First-principles data

Formula; Space group; System; Functional; Remark; Result
CaSi3; I4/mmm; -; DFT-HSE06; -; N(E) within ~0.4 eV of E_F 0.285 states/eV per atom
SrPd3Au2; P6/mmm, #191; neutral vacancy on the Au sublattice, 36-site supercell; DFT-HSE06; -; N(E) within ~0.4 eV of E_F 0.345 states/eV per atom
A15 Mo3Ge; Pm-3n, #223; -; WC; -; N(E) within ~0.4 eV of E_F 0.510 states/eV per atom
Ag11AuAlSn3; P4/mmm, #123; -; DFT (LDA); doubtful; N(E) within ~0.4 eV of E_F 0.285 states/eV per atom
Pd3NiSiGe3; Pm; -; DFT-r2SCAN; -; "N(E) within ~0.4 eV of E_F 0.297 states/eV per atom; enthalpy of mixing ΔH_mix from the Pm end members Pd3NiGe4 and Pd3NiSi4 3.309 meV per atom"
NbVP; P31m, #157; neutral antisite Nb on the vanadium sublattice, 27-site supercell; HSE03; -; N(E) within ~0.4 eV of E_F 0.484 states/eV per atom
MgPtPdAg; Pmmm, #47; neutral vacancy on the Pt sublattice, 32-site supercell; DFT-PBEsol; -; N(E) within ~0.4 eV of E_F 0.415 states/eV per atom
Ti3Ta2NbRu6; P4mm, #99; -; LAK; -; N(E) within ~0.4 eV of E_F 0.902 states/eV per atom
TaV2Ir3Rh3Co3; P-1, #2; -; DFT-PBEsol; -; "N(E) within ~0.4 eV of E_F 0.751 states/eV per atom; arithmetic mean of the Voigt and Reuss shear moduli 180.3 GPa; Hill-averaged Young's modulus 451.3 GPa; highest Gamma-point phonon wavenumber of the calculated cell 274.0 cm^-1; enthalpy of mixing ΔH_mix from the Pmmm end members VIrRhCo and TaIrRhCo 13.35 meV per atom; Poisson's ratio ν_H in the Hill approximation 0.252"
Ti4NiGe3; I4/mcm; -; DFT-r2SCAN; -; "N(E) within ~0.4 eV of E_F 0.706 states/eV per atom; spin polarisation of the electronic states near the Fermi level -6.03 %; maximum atom-resolved spin moment 0.634 μB"
BaLa3In2; Pmc21, #26; In-site Sn (10-fold site), 1-in-8 replacement; DFT-PBEsol; -; N(E) within ~0.4 eV of E_F 1.079 states/eV per atom
TiCoAs; Pnma; Zr substituting for Ti, 1 in 8; HSEsol; -; N(E) within ~0.4 eV of E_F 0.254 states/eV per atom
Hf12TiAl3; P4/mmm, #123; -; TM; -; N(E) within ~0.4 eV of E_F 1.005 states/eV per atom
Ni4TiSi3; Cmm2, #35; -; HSE03; -; N(E) within ~0.4 eV of E_F 0.316 states/eV per atom
Ca2Ir4Ga3Sn; P-4m2, #115; neutral antisite Sn on the Ir sublattice (site 2 of 3), 30-site supercell; TASK; -; N(E) within ~0.4 eV of E_F 0.374 states/eV per atom
MnAl12; Im-3; Cr substituting for Mn, 1 in 4; DFT-r2SCAN; -; N(E) within ~0.4 eV of E_F 0.290 states/eV per atom
Ti3PtSi4; Pm, #6; -; AM05; -; N(E) within ~0.4 eV of E_F 0.624 states/eV per atom
MnPd14Ga; P4/mmm, #123; Pd-site Zn (site 2 of 5), 1-in-28 replacement; v2-sregTM; -; "N(E) within ~0.4 eV of E_F 1.024 states/eV per atom; spin polarisation of the electronic states near the Fermi level -4.80 %; maximum atom-resolved spin moment 3.938 μB"
CuZnRhO4; Imma, #74; Zn-site Cd, 1-in-4 replacement; DFT-PBEsol; -; N(E) within ~0.4 eV of E_F 0.605 states/eV per atom
Hf6BGe2; P31m, #157; Hf-site W (14-fold site), 1-in-18 replacement; DFT-PBEsol; -; N(E) within ~0.4 eV of E_F 0.512 states/eV per atom
La4CSe3; P2/c; neutral La vacancy (next to 2 C and 4 Se), 32-atom cell; r2SCAN+D3(BJ)-ATM; -; N(E) within ~0.4 eV of E_F 0.319 states/eV per atom
TaW3SSe7; P3m1; neutral Se vacancy (site 6 of 7), 36-atom cell; r2SCAN+rVV10; -; N(E) within ~0.4 eV of E_F 0.205 states/eV per atom
ordered SnSi2.5Ge0.5C3; P1, #1; neutral native Ge interstitial, 28-site supercell; DFT-PBEsol; -; N(E) within ~0.4 eV of E_F 0.141 states/eV per atom
Pd8Zn3; C2/m, #12; -; MS-B86bl; -; N(E) within ~0.4 eV of E_F 0.791 states/eV per atom
orthorhombic dicobalt silicide; -; Co-site Zn (site 2 of 2), 1-in-16 replacement; HSEsol; -; "N(E) within ~0.4 eV of E_F 0.236 states/eV per atom; spin polarisation of the electronic states near the Fermi level 5.04 %; net μ_spin per cell 14.22 μB; maximum atom-resolved spin moment 1.612 μB"
Mg2CuGa8; Cmmm, #65; Ga-site Cd (site 1 of 3), 1-in-24 replacement; DFT-r2SCAN; -; N(E) within ~0.4 eV of E_F 0.337 states/eV per atom
Ag12Ga3Sn; P4/mmm, #123; -; DFT-PBEsol; doubtful; N(E) within ~0.4 eV of E_F 0.340 states/eV per atom
Co2Au10In3Sn; Cm, #8; -; DFT-r2SCAN; -; "N(E) within ~0.4 eV of E_F 0.327 states/eV per atom; spin polarisation of the electronic states near the Fermi level -11.37 %; maximum atom-resolved spin moment 1.984 μB"
Hf5IrNi2; Fmmm, #69; neutral vacancy on the Hf sublattice (15-fold site), 32-site supercell; DFT-r2SCAN; -; N(E) within ~0.4 eV of E_F 0.917 states/eV per atom
Sr2SnGe2; P4/mbm, #127; neutral vacancy on the Sn sublattice, 30-site supercell; DFT-HSE06; -; N(E) within ~0.4 eV of E_F 0.413 states/eV per atom
TaRuSi; Pnma, #62; -; DFT-r2SCAN; -; N(E) within ~0.4 eV of E_F 0.562 states/eV per atom
Sr2AuAg3Al4; C222, #21; -; DFT-PBEsol; -; N(E) within ~0.4 eV of E_F 0.482 states/eV per atom